Within HSE12s, a neutral Au vacancy in Ni₄AuGa₃ [P4/mmm, No. 123] (32-atom cell) is found to have a density of states within about 0.4 eV of the Fermi level of 0.359 states/eV per atom.
A neutral Zr vacancy (next to 6 N) in Zr₈In₂C₃N₃ [P3̄m1, No. 164] (48-atom cell, from the pure elements) was studied in MACE-MPA-0 (machine-learned potential), where its formation energy equals 3.14 eV.
The (110) surface of Pt3Sb2 [Ibam] (16.7 Å film) was studied in r²SCAN, where its work function equals 4.62 eV.
Within HSE06, WMo₂S₅Te [P3m1, No. 156] is found to have a computed widest gap near the Fermi level of 0.283 eV and a computed gap between filled and empty levels of 0.283 eV.
Os substituting for Fe in ScFeAl5 [P4/mmm] (1 in 4) was studied in WC, where its density of states within about 0.4 eV of the Fermi level equals 0.415 states/eV per atom.
A (110) slab of barium chromate (BaCrO₄) [I4₁/amd, No. 141] (11.1 Å film) was studied in r²SCAN, where its surface energy equals 0.39 J/m².
Within PET-OMat-S (machine-learned potential), a neutral Sn antisite on the Se site (next to 3 Ca, 1 Mn and 2 Sn) in Ca₂MnSnSe₄ [P2/m, No. 10] (32-atom cell, from the pure elements) is found to have a formation energy of 3.18 eV.
Within r²SCAN, a neutral Sc vacancy (site 1 of 2) in Sc₂H₂ClBr₃ [P3m1, No. 156] (32-atom cell) is found to have a net spin moment of the cell of 1 μB and a largest spin moment on one atom of 0.380 μB.
Within v2-sregTM, a neutral Ir vacancy in BaCaIr₂N₂ [P4̄m2, No. 115] (24-atom cell) is found to have a density of states within about 0.4 eV of the Fermi level of 0.265 states/eV per atom.
Within r²SCAN, a (010) slab of FeBi₂SnO₆ [P2₁/c, No. 14] (6.0 Å film) is found to have a surface energy of 0.72 J/m².
A neutral Mo-on-Sn antisite (site 1 of 2) in NbMoSn2S8 [Pmm2] (24-atom cell) was studied in rev-vdW-DF2, where its density of states within about 0.4 eV of the Fermi level equals 0.524 states/eV per atom.
Zr₂InAl [P4/mmm, No. 123] was studied in vdW-DF (remark: doubtful: the average over energy may be far from the value at the Fermi level itself, and can even change the other way), where its density of states within about 0.4 eV of the Fermi level equals 0.676 states/eV per atom.
A neutral Bi vacancy in RbGaBiH [P3m1] (36-atom cell) was studied in LDA (remark: doubtful), where its net spin moment of the cell equals 0.478 μB and its largest spin moment on one atom equals 0.079 μB.
Within LDA, Sr₃Ca₃Sn₁₀ [C2, No. 5] is found to have a density of states within about 0.4 eV of the Fermi level of 0.408 states/eV per atom.
Pt₃Cu₂ [P3̄m1, No. 164] was studied in SevenNet-0 (machine-learned potential), where its lowest optical phonon at the zone centre (negative if imaginary) equals 33.86 cm⁻¹.
CoCu₂Al₄ [Cm, No. 8] was studied in EAM (force field), where its volume equals 14.6 Å³ per atom.
Within HSE12s, a (112̄0) slab of Ni₃Fe [R3̄m, No. 166] (7.4 Å film) (remark: doubtful: the run may have ended in a false, metastable or unconverged electronic or spin state) is found to have a density of states within about 0.2 eV of the Fermi level of 0.238 states/eV per atom, a spin polarisation near the Fermi level of 21.94 % and a largest spin moment on one atom of 3.474 μB.
A (001) slab of Co₂Ni [I4₁/amd, No. 141] (10.3 Å film) was studied in r²SCAN, where its net magnetic moment equals 1.43 μB per atom.
A neutral Ir vacancy (site 2 of 2) in VMoIr₆ [P6̄m2, No. 187] (24-atom cell) was studied in r2SCAN+SOC, where its density of states within about 0.4 eV of the Fermi level equals 0.555 states/eV per atom.
Sr₄Ca₂SnGeTe₈ [C2/m, No. 12] was studied in PBEsol, where its energy of mixing from Sr2CaSnTe4 and Sr2CaGeTe4 in the P2/m structure equals 2.115 meV/atom.
Within PET-MAD-S 1.6 (machine-learned potential), Hf₃Zn₂ [P4/mmm, No. 123] is found to have a bulk modulus of 110 GPa.
A (100) slab of La₂ScGe₂ [P4/mbm, No. 127] (11.2 Å film) was studied in BEEF-vdW (remark: doubtful: it includes the strain energy of another functional's geometry), where its surface energy equals 1.24 J/m².
A neutral Ga vacancy (site 4 of 6) in Ga₈N₇P [Cm, No. 8] (32-atom cell, from the pure elements) was studied in r2SCAN+D3(BJ)-ATM, where its formation energy equals 3.60 eV.
Neutral interstitial H in Y₄RuIr₂ [R3̄m, No. 166] (28-atom cell, from the pure elements) was studied in PBEsol, where its formation energy equals -0.71 eV.
Within HSE06, the (010) surface of alpha-HGaO2 [Pnma] (4.5 Å film) is found to have a distance between the film's outermost nuclei of 5.375 Å and a shortest distance between two atoms of 0.970 Å.
Within HSE12s, the (001) surface of NiTi [P21/m] (9.3 Å film) is found to have a work function of 4.07 eV.
Within r²SCAN, a neutral Al vacancy in Pt₈PdAl₂ [P1̄, No. 2] (33-atom cell, from the pure elements) is found to have a formation energy of 3.36 eV.
Within r2SCAN+SOC, RhPt4Al5 [P4/m] is found to have a density of states within about 0.4 eV of the Fermi level of 0.352 states/eV per atom.
La₂Co₃CuAs₄ [P4̄m2, No. 115] was studied in PBEsol, where its bulk modulus equals 133 GPa.
A Ga-for-Zn substitution in Sr₃ZnPtO₆ [R3̄c, No. 167] (1 in 4) was studied in HSE06 (remark: doubtful: the run may have ended in a false, metastable or unconverged electronic or spin state), where its computed widest gap near the Fermi level equals 2.943 eV and its computed gap between filled and empty levels equals 0.412 eV.
Neutral interstitial N in BaAu₁₁Zn [P1̄, No. 2] (26-atom cell, from the pure elements) was studied in PET-OMAD-S (machine-learned potential), where its formation energy equals 2.21 eV.
A Ge-for-Sb substitution in Y₈Sb₃Te₄S [R3̄m, No. 166] (1 in 6) was studied in HSE06, where its density of states within about 0.4 eV of the Fermi level equals 0.357 states/eV per atom.